## amorphous InGaZnO4, O atom (bonded to 1 Ga and 2 Zn; 3.24 Å from the defect) at an O vacancy (charge 0; the missing O was bonded to 2 In and 1 Zn; nearest metals Zn at 1.7 Å, In at 1.8 Å, In at 2.2 Å, Zn at 2.7 Å and Zn at 3.1 Å)
r2SCAN meta-GGA results
remark: such values missed their lab check; a learned potential made the glass
nuclear quadrupole coupling constant C_Q of ¹⁷O: 5.14 MHz
electric-field-gradient (EFG) asymmetry η: 0.47

## CCN(ads) → CN(ads) + C(ads) on Al-terminated Al3Ta(110)
harmonic transition-state theory on RPBE//rev-vdW-DF2 results
remark: the saddle has no imaginary mode on a rigid slab; the barrier may be too low, as DFT didn't follow the whole path
log10 of the forward rate coefficient in s⁻¹ at 200 °C: -11.3
log10 of the forward rate coefficient in s⁻¹ at 300 °C: -7.2
log10 of the forward rate coefficient in s⁻¹ at 400 °C: -4.2
log10 of the backward rate constant in site⁻¹ s⁻¹ at 300 °C and unit coverages: 5.2

## α-cristobalite SiO2(101) with a surface NH2 density of 4.9 nm⁻², band of the N-C stretch of CH3 bonded to N (mixed with the C-C stretch of CH3 bonded to C; the lower in wavenumber of 2 such; one mode per cell) at the reacting site after the step N-H* + Hf(NEtMe)4 → N-Hf(NEtMe)3* + HNEtMe, 1.6 nm² cell
r2SCAN+rVV10 results
remark: such values missed their lab check in r2SCAN+rVV10; one of several forms of this termination; the product may have lower forms
harmonic wavenumber: 987 cm⁻¹

## W (space group Im-3m), in uniaxial strain normal to (111), lateral lattice held
r2SCAN meta-GGA results
remark: not checked against measurements
theoretical strength in uniaxial strain, taken at the first true-stress peak: 53.9 GPa
nominal tensile strain at the stress maximum: 33 %
ideal-strength-to-longitudinal-modulus ratio (σ_ideal/M): 0.101

## single Cl atom on freestanding pristine hexagonal 2L-SiO2, where it lands
HSE06-D3(BJ) on r2SCAN+rVV10 geometries results
net magnetic moment: 1 Bohr magnetons
computed E_LUMO − E_HOMO at Γ (84 sheet atoms per periodic cell): 2.70 eV

## bare molybdenum(110), reaction MoCp2H2 → MoH(C5H5)2* + H* (MoCp2H2 = bis(cyclopentadienyl)dihydridomolybdenum) at a full inhibitor layer of acetic acid (bound by AcOH → C2H3O* + O* + ½ H2; 3.9 per nm²), less one molecule per cell,, 1.54 nm² cell, gas at 10 Pa
transition-state theory on rev-vdW-DF2//r2SCAN+rVV10 results
remark: not checked against measurements; a higher saddle may lie on the way; an unconfirmed saddle; the inhibitors move aside, over an unknown barrier; with estimated vibrations
k_B T² d ln k/dT for the reaction from the adsorbed state at 250 °C: 0.66 eV
log k (base 10, k in s⁻¹) for the surface reaction from the adsorbed state at 250 °C: 6.8
log10 of the reverse rate constant in s⁻¹ at 250 °C: 7.1
log10 of the fraction of impinging molecules that react at 250 °C: -0.7

## the reaction CHC(O)NC* → CNCO* + CH* on Ru(10-15)
harmonic transition-state theory on optB88-vdW//rev-vdW-DF2 results
remark: the same calculation in rev-vdW-DF2 missed its lab check on barriers
log10 of the forward rate coefficient in s⁻¹ at 200 °C: 5.5
log10 of the forward rate coefficient in s⁻¹ at 300 °C: 6.8
log10 of the forward rate coefficient in s⁻¹ at 400 °C: 7.7
log10 of the backward rate constant in site⁻¹ s⁻¹ at 300 °C and unit coverages: 1.5

## β-Ga2O3 (space group C2/m), Mg on Ga's site, on the 4i site with 6 O neighbours at a mean 2.00 Å
DD-RSH-CAM results
remark: a lower state may be missing; this method missed its lab check on levels
zero-phonon transition energy for electron capture by the q = 0 defect: 3.60 eV
relaxation energy for electron capture in charge state 0: 1.52 eV
avg. phonon energy (e⁻ capture at q = 0): 53 meV
lower-bound Huang-Rhys factor for capture of an electron by the defect with charge 0: 28.7
classical ΔE_b for nonradiative electron capture at charge 0: 0.71 eV
vertical emission energy for radiative electron capture by the 0 state: 2.08 eV

## B20 ruthenium monosilicide, substitutional Cl impurity at the Si site (ClSi)
r2SCAN meta-GGA results
d_min(Cl–Ru), q = +1: 2.28 Å
displacement of Cl from the lattice site in charge state +1: 0.21 Å
d_min(Cl–Ru), q = 0: 2.27 Å
displacement of Cl from the lattice site in charge state 0: 0.23 Å

## unsupported orthorhombic SnO2(001) film (α-PbO2 type, Pbcn, 4 cation layers), indexed on a 4.7 × 5.7 × 5.2 Å cell, bare
r2SCAN+rVV10 results
remark: not checked against measurements; it may have no barrier to the lower form; only metastable
avg. O bond length (O CN = 2, lower-E_vac side): 1.99 Å
Bader charge averaged over O sites bound to 2 cations on the face of lower vacuum level: -1.20 e
avg. O bond length (O CN = 3, lower-E_vac side): 2.13 Å
Bader charge averaged over O sites bound to 3 cations on the face of lower vacuum level: -1.27 e

## Si dangling bond (backed by two Ge and one Si) with added CH3 near the interface of HfO2/SiO2 on Si0.75Ge0.25(001) strained to Si, 0.6 Å into the Si0.75Ge0.25 from interface 4, the lower (001) face of Si0.75Ge0.25 against SiO2
HSE06 hybrid DFT results
remark: one site in one model; the site was built around H, so may be tight; a lower structure may be missing; not checked against measurements
passivation reaction energy (negative if exothermic) exchanging atoms with graphite and H2 molecules (Fermi level at mid-gap of Si0.75Ge0.25): -0.97 eV
passivation reaction energy (negative if exothermic) from CH4, releasing 1/2 H2 (Fermi level at mid-gap of Si0.75Ge0.25): 0.41 eV

## 180° domain wall parallel to (10-10) in ZnO (wurtzite, P6_3mc), the zigzag inversion boundary IDB*
LDA on r2SCAN+rVV10 geometries results
remark: not checked against measurements
domain wall energy: 189.1 mJ/m²
domain-wall sideways-motion barrier per unit area (entire wall advancing one step): 257.8 mJ/m²

## o-hafnia (space group Pca21), oxygen divacancy (VO–VO), in its lowest form at each charge
DD-r2SCAN results
remark: not checked against measurements
minimum principal component of the elastic dipole tensor for q = 0 (positive = expansive): -9.8 eV
intermediate eigenvalue of the elastic dipole tensor in charge state 0 (positive for lattice expansion): -4.5 eV
elastic dipole tensor, max. principal value (q = 0, > 0 for expansion): -3.1 eV

## NH2⁻ formation from SiH(NH2) by gas-phase DEA with loss of neutral SiH
ωB97M-V//ωB97X-D3(BJ) results
remark: not checked against measurements
thermochemical threshold at 0 K: 3.91 eV

## CH3CH2OH* → CH3CHOH* + H* on Rh(111)
rev-vdW-DF2 results
transition-state C–H bond length for the bond being broken: 1.54 Å
imaginary frequency of the transition state (magnitude, rigid slab): 813 cm⁻¹
net atomic Bader charges summed over the adsorbate in the transition state: 0.08 e
ZPVE correction to the forward barrier height: -0.18 eV

## gas-phase ion-pair formation e⁻ + GeH2MeCl → GeH2Me⁺ + Cl⁻ + e⁻
CCSD(T)//ωB97X-D3(BJ) results
remark: not checked against measurements
thermochemical threshold at 0 K: 8.04 eV